Calculated properties

orthorhombic tantalum fluoride Ta$_2$F (Fmmm); r2SCAN; mean density of states in a window of roughly ±0.4 eV centred on E$_F$: 0.607 states/eV per atom
tetragonal Li$_4$NF (I4$_1$/a), (001) facet, 9.8 Å slab; PBEsol+D3; IP: 2.08 eV
tetragonal vanadium antimonide VSb$_2$ (I4/mcm), (101) facet, 4.2 Å slab; r2SCAN; mean density of states in a window of roughly ±0.2 eV centred on E$_F$: 0.824 states/eV per atom
monoclinic ordered Hf$_{0.8}$Zr$_{0.2}$Se$_2$ (C2/m); LAK; direction-averaged hole mass m$_h$ (harmonic mean): 0.557 m_0
tetragonal hafnium zirconium titanium oxide HfZr$_2$TiO$_8$ (I$\bar{4}$), neutral zirconium vacancy defect (8-fold site), 24-atom supercell, elemental reference states; MACE-MPA-0+D3(BJ) (machine-learned potential); ΔE$_f$: 16.07 eV
monoclinic In$_3$As$_2$Sb (Pm), substitutional tellurium impurity at the antimony site (site 1 of 2), 1 of 4 replaced; PBE (remark: doubtful); substitutional energy: -0.24 eV
alpha-NaFeO2-type SrHfN$_2$, (11$\bar{2}$0) facet, 9.9 Å slab; HSE06@PBE; theoretical band-gap energy: 1.71 eV
monoclinic ordered Si$_{0.5}$Ge$_{0.5}$ (Cm), substitutional bismuth impurity at the germanium site (site 5 of 5), 1 of 15 replaced; vdW-DF-cx (remark: doubtful: it includes the strain energy of another functional's geometry); substitutional energy: 1.65 eV